crystal, system, method, remark, solution energy (taking up bixbyite Sc2O3 and giving off monoclinic ZrO2) [eV per Sc], change on doping in the vacuum-level step (face near the dopants minus far face) [eV]
"substrate-free ZrO₂ film 6 cation layers thick, cut parallel to the (101) plane of the tetragonal P42/nmc crystal", "indexed on a 3.6 × 3.6 × 5.2 Å cell, bare, doped with 2 Sc for Zr and 1 O vacancy per 45 Å² cell, dopants in the outermost cation layer", r2SCAN on r2SCAN+rVV10 geometries, not checked against measurements, -0.026, -0.20